Computed values

tetragonal Zr2Co2Pt (P4/mbm) | r2SCAN + spin-orbit coupling | orbital moment μL of Zr for spins parallel to the c axis: -0.014 μB | Zr orbital moment for magnetization along the a axis: -0.005 μB
orthorhombic MnNiGe (Pnma) | r2SCAN + spin-orbit coupling | orbital moment μL of Mn for b-axis magnetisation: 0.013 μB | Mn orbital moment for magnetization along the a axis: 0.015 μB